optB88-vdW//r2SCAN+rVV10 predicts that the reaction [C2H5O]* + MoO2Cl2 → Cl* + [C2H5O]MoO2Cl at a full inhibitor layer of ethanol (bound by EtOH + OH* → C2H5O* + H2O; 3.4 per nm²) on a-SiO2 (4.1 OH/nm²) (1.45 nm² supercell) (remark: not checked against measurements; an unconfirmed saddle; one patch of a glass that a learned potential made; the slab has a lower form) has an E_TS relative to the separated reactants of 0.47 eV and an activation barrier from the adsorbed state of 1.19 eV.
optB88-vdW//r2SCAN+rVV10 gives the reaction HfCp(NMe2)3 → Hf(C5H5)(NMe2)2* + NMe2* (HfCp(NMe2)3 = (cyclopentadienyl)tris(dimethylamido)hafnium) at a full inhibitor layer of 2,2,6,6-tetramethyl-3,5-heptanedione (enol) (bound by Hthd → C11H19O2* + ½ H2; 1.3 per nm²) on clean copper (111) surface (1.48 nm² supercell) (remark: not checked against measurements; an unconfirmed saddle; the inhibitors move aside, over an unknown barrier) an E_TS relative to the separated reactants of 0.98 eV, an activation barrier from the adsorbed state of 2.21 eV and a transition-state energy difference between the inhibited and uninhibited surfaces (inhibited − uninhibited, each at its best site) of 1.37 eV.
r2SCAN+rVV10 predicts that the reaction Mo(NMe2)4 → Mo(NMe2)3* + NMe2* (Mo(NMe2)4 = tetrakis(dimethylamido)molybdenum) at a full inhibitor layer of (dimethylamino)trimethylsilane (bound by SiMe3(NMe2) → SiC5H14N* + ½ H2; 2.0 per nm²) on clean molybdenum (110) surface (1.54 nm² supercell) (remark: not checked against measurements; a structure isn't fully relaxed; the inhibitors move aside, over an unknown barrier; the top may be a constrained point on the way into the layer) has an E_TS relative to the separated reactants of 2.40 eV and a transition-state energy difference between the inhibited and uninhibited surfaces (inhibited − uninhibited, each at its best site) of 6.67 eV.
rev-vdW-DF2//r2SCAN+rVV10 predicts that the reaction Ru(acac)3 → Ru(acac)2* + acac* (Ru(acac)3 = tris(acetylacetonato)ruthenium) on a-TiO2 (4.1 OH/nm²) (1.46 nm² supercell) (remark: r2SCAN+rVV10 missed its lab check on barriers; one patch of a glass that a learned potential made) has an E_TS relative to the separated reactants of 0.24 eV.
optB88-vdW//r2SCAN+rVV10 predicts that the reaction Hf(OtBu)4 → C16H35HfO4* + H* (by C-H scission; Hf(OtBu)4 = tetrakis(tert-butoxo)hafnium) at a full inhibitor layer of butanethiol (bound by BuSH → C4H9S* + ½ H2; 5.7 per nm²), less one molecule per cell, on bare Ru(0001) (1.57 nm² cell) (remark: not checked against measurements) has an E_TS relative to the separated reactants of 1.08 eV, an activation barrier from the adsorbed state of 2.22 eV, a transition-state energy difference between the inhibited and uninhibited surfaces (inhibited − uninhibited, each at its best site) of 2.80 eV and a ΔE_r for forming the adsorbed products from the non-interacting reactants of 0.74 eV.
HSE06-D3(BJ)//r2SCAN+rVV10 predicts that the reaction O-H* + MoCl5 → O-MoCl4* + HCl at a full inhibitor layer of dichlorodimethylsilane (bound by SiMe2Cl2 + H* → SiC2H6Cl* + HCl; 3.6 per nm²) on a-Al2O3 (7.2 OH/nm²) (1.11 nm² supercell) (remark: not checked against measurements; from a constrained structure, not a true saddle; one patch of a glass that a learned potential made; the slab has a lower form) has an E_TS relative to the separated reactants of 4.10 eV, an activation barrier from the adsorbed state of 4.74 eV and a transition-state energy difference between the inhibited and uninhibited surfaces (inhibited − uninhibited, each at its best site) of 5.55 eV.
optB88-vdW//r2SCAN+rVV10 predicts that the reaction N-H* + Si2Cl6 → N-Si(SiCl3)Cl2* + HCl on amorphous Si3N4 with 4.3 NH2 and 4.3 NH per nm² (1.16 nm² cell) (remark: r2SCAN+rVV10 missed its lab check on barriers; its edge-sharing tetrahedra may be unusually reactive; one patch of a glass that a learned potential made; the slab has a lower form) has an E_TS relative to the separated reactants of -0.63 eV.
rev-vdW-DF2//r2SCAN+rVV10 predicts that the reaction MoO2Cl2 → MoO2Cl* + Cl* at a full inhibitor layer of benzenethiol (bound by PhSH → C6H5S* + ½ H2; 2.8 per nm²) on clean TiN(100) (1.78 nm² supercell) (remark: not checked against measurements; from a constrained structure, not a true saddle; the inhibitors move aside, over an unknown barrier) has an E_TS relative to the separated reactants of -2.06 eV and a transition-state energy difference between the inhibited and uninhibited surfaces (inhibited − uninhibited, each at its best site) of 1.19 eV.
rev-vdW-DF2 on r2SCAN+rVV10 geometries predicts that the reaction Si-C + H2S → Si-SH + H-C of one molecule with one Si-C bond in amorphous Si36N22C28H54 (SiCN:H, [H] = 39 at.%) (at one 1.89 Å bond picked for a low transition state and for a low product, with the attacked Si bonded to 1 H, 1 N and 2 C, and the leaving C to 1 H and 3 Si at angles of 90°, 110° and 146° to the bond) (remark: barely checked against measurements; the glass is a bond-switching model; probably about 0.2 eV too low, to judge by coupled cluster on molecules) has an energy of the transition state with respect to the separated reactants (free molecule and glass) of 1.11 eV and an activation energy E_a from the lowest-energy pre-reaction state at the bond of 1.58 eV.
PBE0-D3(BJ) on r2SCAN+rVV10 geometries predicts that the reaction Si-O + NH3 → Si-NH2 + H-O of one molecule with one Si-O bond in Si2N2O in non-crystalline form (local geometry of one 1.67 Å bond selected for low product-state energy: target Si linked to 2 O and 2 N, outgoing O to 2 Si with a bridging angle of 89°) (remark: barely checked against measurements; a learned potential made the glass; probably about 0.2 eV too low, to judge by coupled cluster on molecules; a higher saddle may lie on the way) has an energy of the transition state with respect to the separated reactants (free molecule and glass) of 2.27 eV and an activation energy E_a from the lowest-energy pre-reaction state at the bond of 1.91 eV.
HSE06-D3(BJ)//r2SCAN+rVV10 predicts that the reaction O-H* + HfCl4 → O-HfCl3* + HCl at a full inhibitor layer of (dimethylamino)trimethylsilane (bound by SiMe3(NMe2) + H* → SiC3H9* + C2H7N; 3.4 per nm²), less one molecule per cell, on a-InGaZnO4 (6.9 OH/nm²) (1.16 nm² supercell) (remark: not checked against measurements; from a constrained structure, not a true saddle; one patch of a glass that a learned potential made; the slab has a lower form; the top may be a constrained point on the way into the layer) has an E_TS relative to the separated reactants of -0.42 eV and a transition-state energy difference between the inhibited and uninhibited surfaces (inhibited − uninhibited, each at its best site) of 1.47 eV.
rev-vdW-DF2//r2SCAN+rVV10 gives the reaction MoCp2H2 → C10H11Mo* + H* (by C-H scission; MoCp2H2 = bis(cyclopentadienyl)dihydridomolybdenum) on clean platinum (111) surface (1.07 nm² supercell) (remark: r2SCAN+rVV10 missed its lab check on barriers; its electronic state is in doubt) an E_TS relative to the separated reactants of -2.08 eV.
optB88-vdW//r2SCAN+rVV10 predicts that the reaction RuEt(CO)2* + H2 → RuH(CO)2* + C2H6 (with further changes of bonds) on Si(100)-(2×1), with one H on each dimer atom, carrying the product of Si-H* + RuCpEt(CO)2 → Si-RuEt(CO)2* + CpH (1.18 nm² cell) (remark: not checked against measurements; a lower path may exist) has an E_TS relative to the separated reactants of 0.12 eV.
rev-vdW-DF2 on r2SCAN+rVV10 geometries gives the reaction Si-O + H2O → Si-OH + H-O of one molecule with one Si-O bond in HfSiO4 in non-crystalline form (for one 1.68 Å Si–O bond selected for low product energy, attacked Si coordinated by 4 O, leaving O by 2 Si, Si–O–Si angle 130°) (remark: barely checked against measurements; a learned potential made the glass; other bonds change too; probably about 0.2 eV too low, to judge by coupled cluster on molecules; the search is unsure in glasses with a metal) an energy of the transition state with respect to the separated reactants (free molecule and glass) of 1.86 eV.
r2SCAN+rVV10 predicts that the reaction Mo(MeCp)(CO)2(NO) → Mo(MeCp)(CO)(NO)* + CO* (Mo(MeCp)(CO)2(NO) = dicarbonyl(methylcyclopentadienyl)(nitrosyl)molybdenum) at a full inhibitor layer of acetic acid (bound by AcOH → C2H3O2* + ½ H2; 7.4 per nm²), less one molecule per cell, on bare W(110) (1.48 nm² cell) (remark: not checked against measurements; other bonds change too; the inhibitors move aside, over an unknown barrier; the top may be a constrained point on the way into the layer) has an E_TS relative to the separated reactants of 1.95 eV and a transition-state energy difference between the inhibited and uninhibited surfaces (inhibited − uninhibited, each at its best site) of 8.56 eV.
ωB97M-V//r2SCAN+rVV10 predicts that the reaction MoCl5 → MoCl4* + Cl* on amorphous HfO2 with 6.7 OH per nm² (1.19 nm² cell) (remark: r2SCAN+rVV10 missed its lab check on barriers; one patch of a glass that a learned potential made; other bonds change too) has an E_TS relative to the separated reactants of -2.74 eV.
r2SCAN+rVV10 predicts that the reaction O-H* + Ru(EtCp)2 → O-Ru(EtCp)* + EtCpH (Ru(EtCp)2 = bis(ethylcyclopentadienyl)ruthenium) at a full inhibitor layer of ethanol (bound by EtOH + OH* → C2H5O* + H2O; 4.5 per nm²), less one molecule per cell, on hydroxylated ZrO2(-111) in the monoclinic phase, with 4.5 bridging OH/nm² (1.33 nm² supercell) (remark: not checked against measurements) has an E_TS relative to the separated reactants of 1.46 eV, an activation barrier from the adsorbed state of 2.37 eV, a transition-state energy difference between the inhibited and uninhibited surfaces (inhibited − uninhibited, each at its best site) of 0.68 eV, a ΔE_r for forming the adsorbed products from the non-interacting reactants of 0.89 eV and a ΔE_rxn (separated reactants → separated products) of 1.97 eV.
r2SCAN+rVV10 predicts that the reaction Si-H + H2O → Si-OH + H2 of one molecule with one Si-H bond in Si-rich a-SiN:H with 13 at.% H (Si52N56H16 model) (at one 1.49 Å bond picked as typical, with the attacked Si bonded to 1 H, 1 N and 2 Si, and the leaving H to 1 Si) (remark: barely checked against measurements; the glass is a bond-switching model; probably about 0.2 eV too low, to judge by coupled cluster on molecules) has an energy of the transition state with respect to the separated reactants (free molecule and glass) of 1.53 eV and an activation energy E_a from the lowest-energy pre-reaction state at the bond of 2.26 eV.
rev-vdW-DF2//r2SCAN+rVV10 gives the reaction Hf(NMe2)4 → Hf(NMe2)3* + NMe2* (Hf(NMe2)4 = tetrakis(dimethylamido)hafnium) at a full inhibitor layer of pyridine (bound by pyridine → C5H4N* + H*; 3.8 per nm²), less one molecule per cell, on clean TiSi2(001) with the C54 structure (1.57 nm² supercell) (remark: not checked against measurements; an unconfirmed saddle; the inhibitors move aside, over an unknown barrier; the slab has a lower form) an E_TS relative to the separated reactants of 2.08 eV, an activation barrier from the adsorbed state of 2.91 eV and a transition-state energy difference between the inhibited and uninhibited surfaces (inhibited − uninhibited, each at its best site) of 4.69 eV.
rev-vdW-DF2//r2SCAN+rVV10 predicts that the reaction O-H* + MoO2Cl2 → O-MoOCl2(OH)* at a full inhibitor layer of aniline (bound by aniline + OH* → C6H6N* + H2O; 3.9 per nm²), less one molecule per cell, on a-Ta2O5 (4.7 OH/nm²) (1.27 nm² supercell) (remark: not checked against measurements; an unconfirmed saddle; one patch of a glass that a learned potential made; the slab has a lower form) has an E_TS relative to the separated reactants of 0.45 eV, an activation barrier from the adsorbed state of 0.92 eV and a transition-state energy difference between the inhibited and uninhibited surfaces (inhibited − uninhibited, each at its best site) of 1.88 eV.
rev-vdW-DF2 on r2SCAN+rVV10 geometries gives the reaction Si-N + HF → Si-F + H-N of one molecule with one Si-N bond in SiOCN glass (H atomic fraction 11%, model stoichiometry Si40O40N18C10H14) (lowest among the bonds of this kind examined) (remark: barely checked against measurements; the glass is a bond-switching model; probably about 0.2 eV too low, to judge by coupled cluster on molecules; the molecule may have easier ways to react) an energy of the transition state with respect to the separated reactants (free molecule and glass) of -0.09 eV.